Calculated properties

| compound | space group | system | method | total spin magnetic moment of the cell [Bohr magnetons] | largest local spin magnetic moment μ$_{spin}$ [Bohr magnetons] |
|---|---|---|---|---|---|
| NaSrBO3 | P21/c | Cd substituting for Na, 1 in 8 | DFT-r2SCAN | 1 | 0.198 |